First-principles data

When the gas-phase dissociation SbClBr2 → SbBr2 + Cl is calculated with PBE0-D3(BJ)//ωB97X-D3(BJ) (remark: not checked against measurements), the bond dissociation energy at 0 K is 3.29 eV.
When gas-phase BH₂F fragmenting into BHF and atomic hydrogen is calculated with PBE0-D3(BJ)//ωB97X-D3(BJ) (remark: not checked against measurements), the bond dissociation energy at 0 K is 4.27 eV.
We ran B2GP-PLYP-D3(BJ)//ωB97X-D3(BJ) on gas-phase OsO₂F fragmenting into OsOF and atomic oxygen (remark: not checked against measurements) and found that its bond dissociation energy at 0 K is 6.27 eV.
We ran ωB97M-V//ωB97X-D3(BJ) on the gas-phase dissociation TaF2Cl2 → TaF2Cl + Cl (remark: not checked against measurements) and found that its bond dissociation energy at 0 K is 4.17 eV.
When gas-phase CH₂ClCH₂Cl fragmenting into CH₂ClCHCl and atomic hydrogen (parent molecule: 1,2-dichloroethane) is calculated with r2SCAN-D4//ωB97X-D3(BJ) (remark: not checked against measurements), the bond dissociation energy at 0 K is 3.85 eV.
When gas-phase BBr₂I fragmenting into BBr₂ and atomic iodine is calculated with ωB97M-V//ωB97X-D3(BJ) (remark: not checked against measurements), the bond dissociation energy at 0 K is 3.39 eV.
When the gas-phase dissociation Zr(OMe)4(OH2) → Zr(OMe)3(OH2) + OCH3 is calculated with ωB97M-V//ωB97X-D3(BJ) (remark: not checked against measurements), the bond dissociation energy at 0 K is 4.83 eV.
We ran B2GP-PLYP-D3(BJ)//ωB97X-D3(BJ) on the gas-phase dissociation ScBr → Sc + Br (remark: not checked against measurements; includes a large, rough spin-orbit shift; a ground state's spin is unsure) and found that its bond dissociation energy at 0 K is 3.82 eV.
We ran PBE0-D3(BJ)//ωB97X-D3(BJ) on the gas-phase dissociation MeNH2 → NHMe + H (parent molecule: methylamine) (remark: not checked against measurements) and found that its bond dissociation energy at 0 K is 4.05 eV.
When the gas-phase dissociation MgCpH → MgH + Cp is calculated with r2SCAN-D4//ωB97X-D3(BJ) (remark: not checked against measurements), the bond dissociation energy at 0 K is 3.50 eV.
When the gas-phase dissociation AlMe3(NMe3) → AlMe2(NMe3) + CH3 is calculated with PBE0-D3(BJ)//ωB97X-D3(BJ) (remark: not checked against measurements), the bond dissociation energy at 0 K is 3.52 eV.
We ran PBE0-D3(BJ)//ωB97X-D3(BJ) on gas-phase SiF₂Br fragmenting into SiF₂ and atomic bromine (remark: not checked against measurements) and found that its bond dissociation energy at 0 K is 2.12 eV.
When the reaction Ti(OH)₃(g) → Ti(OH)₂(g) + OH(g) is calculated with B2GP-PLYP-D3(BJ)//ωB97X-D3(BJ) (remark: not checked against measurements), the bond dissociation energy at 0 K is 5.06 eV.
When the gas-phase diatomic PdS dissociating to Pd + S is calculated with PBE0-D3(BJ)//ωB97X-D3(BJ) (remark: not checked against measurements), the bond dissociation energy at 0 K is 2.75 eV.
When the reaction GaH₃(AsH₃)(g) → GaH₃(g) + AsH₃(g) is calculated with r2SCAN-D4//ωB97X-D3(BJ) (remark: not checked against measurements), the bond dissociation energy at 0 K is 0.43 eV.
We ran PBE0-D3(BJ)//ωB97X-D3(BJ) on gas-phase InFI₂ fragmenting into InFI and atomic iodine (remark: not checked against measurements) and found that its bond dissociation energy at 0 K is 2.54 eV.
When the gas-phase dissociation RuO2Cl2 → RuOCl2 + O is calculated with ωB97M-V//ωB97X-D3(BJ) (remark: not checked against measurements; unsure, as CCSD(T) disagrees; a ground state's spin is unsure), the bond dissociation energy at 0 K is 3.38 eV.
We ran PBE0-D3(BJ)//ωB97X-D3(BJ) on gas-phase CF₂Br fragmenting into CFBr and atomic fluorine (remark: not checked against measurements) and found that its bond dissociation energy at 0 K is 4.21 eV.
When the gas-phase dissociation SnMe3(CH2Ph) → SnMe3 + CH2Ph is calculated with B2GP-PLYP-D3(BJ)//ωB97X-D3(BJ) (remark: not checked against measurements; spin-contaminated), the bond dissociation energy at 0 K is 2.70 eV.
We ran ωB97M-V//ωB97X-D3(BJ) on gas-phase RuHCl fragmenting into RuCl and atomic hydrogen (remark: not checked against measurements; a ground state's spin is unsure) and found that its bond dissociation energy at 0 K is 2.25 eV.
When gas-phase ScCl₂I fragmenting into ScClI and atomic chlorine is calculated with CCSD(T)//ωB97X-D3(BJ) (remark: not checked against measurements), the bond dissociation energy at 0 K is 5.35 eV.
When the gas-phase dissociation MoO(OEt) → Mo(OEt) + O is calculated with B2GP-PLYP-D3(BJ)//ωB97X-D3(BJ) (remark: not checked against measurements), the bond dissociation energy at 0 K is 6.96 eV.
When gas-phase SeOF₄ fragmenting into SeF₄ and atomic oxygen is calculated with r2SCAN-D4//ωB97X-D3(BJ) (remark: not checked against measurements), the bond dissociation energy at 0 K is 1.99 eV.
We ran PBE0-D3(BJ)//ωB97X-D3(BJ) on the gas-phase dissociation GeHFCl2 → GeHCl2 + F (remark: not checked against measurements) and found that its bond dissociation energy at 0 K is 5.10 eV.